Computed values

A slab model of the (100) surface of titanium monosilicide (about 10 Å thick, with C for the outermost Si) was studied in WC, where its DOS within ~0.2 eV of EF equals 0.443 states/eV per atom.
Within SCC-DFTB (tight binding), the (001) face of elemental silver (12.2 Å film) is found to have a DOS within ~0.2 eV of EF of 0.326 states/eV per atom.
Within rev-vdW-DF2, CaMnCoP2 (I-4m2) is found to have a DOS within ~0.2 eV of EF of 0.427 states/eV per atom.
Within vdW-DF-C09, the (010) face of WTiO4 (Cmmm) (3.5 Å film) is found to have a DOS within ~0.2 eV of EF of 0.743 states/eV per atom.
Within DFT-PBEsol, Ti2VC3 (Immm) is found to have a DOS within ~0.2 eV of EF of 0.331 states/eV per atom.
Within DFT-PBEsol, a slab model of the (001) surface of Hf2Au (about 12 Å thick) is found to have a DOS within ~0.2 eV of EF of 1.391 states/eV per atom.
Within rSCAN, Cu2SeBr (R3m) is found to have a DOS within ~0.2 eV of EF of 0.506 states/eV per atom and an avg. Fermi velocity vF of 3.941 10⁵ m/s.
Within DFT (LDA), a free-standing 2D crystal of Sb4As3Br3 (C2/m) (2 layers) is found to have a DOS within ~0.2 eV of EF of 0.129 states/eV per atom.
Within RPBE, Pt3Al (Pm-3m) is found to have a DOS within ~0.2 eV of EF of 0.661 states/eV per atom and an avg. Fermi velocity vF of 3.873 10⁵ m/s.
The (110) face of Au5Ag (C2/m) (5.4 Å film) was studied in DFT-PBEsol, where its DOS within ~0.2 eV of EF equals 0.257 states/eV per atom.
The (11-20) face of RuCo3Ni2 (P3m1) (3.8 Å film) was studied in DFT-PBEsol, where its DOS within ~0.2 eV of EF equals 1.501 states/eV per atom, its spin polarization P close to the Fermi level equals -53.33 % and its maximum local spin moment equals 1.908 μ_B.
Within DFT-r2SCAN, the (10-10) face of PdNiSi (P-62m) (10.6 Å film) is found to have a DOS within ~0.2 eV of EF of 0.311 states/eV per atom.